Simulation summary

## hydroxylated (101) face of α-cristobalite SiO2 with 4.9 OH nm⁻² present as single silanols, band of the antisymmetric C-H stretch of CH3 bonded to C (the higher in wavenumber of 2 such; one mode per cell) at the reacting site after the step O-MoCl4* + BEt3 → O-MoEtCl3* + BEt2Cl (earlier: MoCl5 binds at O-H and loses Cl as HCl), computational cell 1.6 nm² in area
DFT (PBEsol) results
remark: not checked against measurements; the product may have lower forms
IR intensity per cell with the field normal to the surface: 0.3 km/mol